Calculated properties

mTASK run on rhombohedral CrCl₃ (No. 167) finished: maximum site-projected spin moment = 3.252 μ_B; vs measured: CrCl3 (hexagonal): ordered moment = 2.7 μB (for Cr, neutron diffraction)
MS0 run on tetragonal BeAg₂SnSe₄ (No. 121) finished: average volume per atom = 24.3 A^3/atom
r²SCAN+D3(BJ) run on monoclinic ZrS₂Br₂ (No. 12), biaxially strained by -1% in the (001) plane finished: energy difference ΔE with respect to the unstrained lattice = 1.447 meV atom⁻¹, average in-plane stress (σxx + σyy)/2 (tensile > 0) = -0.891 GPa
vdW-DF-cx run on tetragonal Na₃TaSe₄ (No. 121) finished: average electron effective mass = 1.11 m₀
DFT-LDA run on trigonal HfTiSe₂Te₂ (No. 164) finished: mean density of states in a window of roughly ±0.2 eV centred on EF = 0.448 states/eV per atom
DFT (PBEsol) run on cubic MgScZnSn (No. 216) finished: average volume per atom = 19.9 A^3/atom
DFT (PBEsol) run on wurtz-kesterite Cu₂ZnSiS₄, biaxially strained by -1.5% in the (001) plane finished: static dielectric constant κ = 9.5
r2SCAN meta-GGA run on tetragonal Hg₂GeSiAs₄ (No. 82), -1% uniaxial strain parallel to [001] finished: strain averaged over the two transverse directions = 0.358 %
DFT (PBEsol) run on monoclinic TlLiCd₃O₄ (No. 8) finished: average electron effective mass = 0.54 m₀
MS-PBEl run on cubic WPdNi₄ (No. 216) finished: average volume per atom = 11.7 A^3/atom
SevenNet-0 (machine-learned potential) run on tetragonal Fe₂Co₃Ni (No. 99) finished: stiffness matrix element C44 = 113.8 GPa, Poisson's ratio (Hill) = 0.313, longitudinal sound velocity vl (polycrystalline) = 5.924 km/s, polycrystalline transverse sound velocity = 3.091 km/s, θD^el = 461.3 K
r2SCAN meta-GGA run on monoclinic ordered Si₀.₅Ge₀.₁₂₅Sn₀.₃₇₅ (No. 8), -1% uniaxial strain parallel to [100] finished: lowest q = 0 optical phonon frequency ν_opt (minus sign if imaginary) = 62.26 cm⁻¹
r2SCAN meta-GGA run on trigonal LaHfNbO₆ (No. 163), (0001) biaxial strain, ε∥ = +1%, ε⊥ = 0 finished: theoretical Eg (direct) = 4.241 eV
HSE06 hybrid DFT run on trigonal CaSWO₆ (No. 143) (remark: doubtful) finished: mh* (harmonic average over directions) = 5.962 m₀
GFN1-xTB (tight binding) run on beta-Ag₂CdI₄ (No. 121), biaxially strained by -1.2% in the (100) plane finished: lowest q = 0 optical phonon frequency ν_opt (minus sign if imaginary) = 36.56 cm⁻¹
DFT (PBEsol) run on orthorhombic K₄Cu₄Se₃S (No. 44) finished: polycrystalline transverse sound velocity = 2.505 km/s, θD^el = 291.2 K
DFT (PBEsol) run on CsSbBr6 (R-3), on the lattice of CsSbCl6 (remark: without LO-TO splitting) finished: highest Γ-point phonon frequency = 223 cm⁻¹
r2SCAN meta-GGA run on cubic Zr₃SiC (No. 221) finished: mean density of states in a window of roughly ±0.2 eV centred on EF = 0.769 states/eV per atom, modulus of rigidity (Hill average) = 23.32 GPa, VRH Young's modulus = 66.43 GPa, stiffness matrix element C11 = 198.0 GPa, stiffness matrix element C12 = 121.3 GPa, stiffness matrix element C44 = 16.53 GPa
SevenNet-0 (machine-learned potential) run on monoclinic K₂Ag₂ThS₄ (No. 12) finished: lowest q = 0 optical phonon frequency ν_opt (minus sign if imaginary) = 50.15 cm⁻¹
PBEsol+DMFT run on V4CP2N (P-3m1) finished: largest screened d-shell local moment in the paramagnetic phase = 0.238 μ_B, max. instantaneous d moment = 1.819 μ_B, quasiparticle mass enhancement = 1.283
DFT (PBEsol) run on GaO (Imm2) finished: average volume per atom = 15.3 A^3/atom
DFT (PBEsol) run on triclinic ordered CaBr₃.₅Cl₀.₅ (No. 1) (remark: doubtful: two programs disagree under PBEsol) finished: average electron effective mass = 0.61 m₀
HSE06 hybrid DFT run on tetragonal TiCu₃In₄ (No. 123) finished: theoretical band gap Eg = 0.00 eV
DFT-LDA run on BaSr5Ga6 (Cm) (remark: doubtful: it includes the strain energy of another functional's geometry) finished: excess enthalpy over a mechanical mixture of R3̄m BaGa and R3̄m SrGa = 1.659 meV atom⁻¹